Simulation summary

neutral Ag atom interacting with a neutral Hg atom in vacuum, lowest electronic state found by scalar-relativistic r²SCAN → highest occupied orbital energy (0.4 Å apart) -5.26 eV, highest occupied orbital energy (0.45 Å apart) -4.09 eV, highest occupied orbital energy (0.5 Å apart) -6.23 eV, highest occupied orbital energy (0.6 Å apart) -2.74 eV, highest occupied orbital energy (0.7 Å apart) -2.54 eV, highest occupied orbital energy (0.8 Å apart) -3.52 eV
HfCo₂Si₂ (I4/mmm) by r²SCAN + SOC + Boltzmann transport (remark: the same calculation in r2SCAN missed its lab check) → phonon-limited resistivity at 373 K (along a) 24.3 μΩ cm, phonon-limited resistivity at 373 K (along c) 10.0 μΩ cm, phonon-limited resistivity at 373 K (averaged over directions) 16.5 μΩ cm